DFT results

r²SCANh gives Cd1 Te1 a calculated band gap E$_g$ of 1.6 eV. Experimentally, it has a band gap of 1.45 eV (cubic).
r²SCAN+D4 predicts that O14 V2 W3 (Pmmn) has a calculated band gap E$_g$ of 1.3 eV.
HSE06 hybrid DFT predicts that Cu1 O3 Rb1 Ti1 (Cmcm) has a calculated band gap E$_g$ of 2.8 eV.
G0W0 with spin-orbit coupling predicts that Bi1 F2 O4 Sr1 Ta1 (Pc) has a calculated band gap E$_g$ of 5.5 eV.
HSE06+D3 predicts that Li$_2$CO$_3$·H$_2$O (P2$_1$/c) has a calculated band gap E$_g$ of 7.5 eV.
HSEsol gives ordered Ge$_{0.5}$Si$_{0.5}$O$_2$ (C2/c) a calculated band gap E$_g$ of 6.3 eV.
HSE06 hybrid DFT predicts that Hf3 N3 Sb1 (C2/m) has a calculated band gap E$_g$ of 0.0 eV.
HSE06 hybrid DFT predicts that Br12 Ir1 Sc7 (R$\bar{3}$) has a calculated band gap E$_g$ of 0.5 eV.
HSE06 hybrid DFT predicts that K2 Mo1 O4 (Fd$\bar{3}$m) has a calculated band gap E$_g$ of 6.1 eV.
r2SCAN meta-GGA predicts that Co2 Sb2 Ta3 (I4/mmm) has a calculated band gap E$_g$ of 0.0 eV.
HSE06 hybrid DFT predicts that ZnMnO2 (I-42d) has a calculated band gap E$_g$ of 2.1 eV.
r2SCAN meta-GGA gives B9C2N9 (Cm) a calculated band gap E$_g$ of 2.2 eV.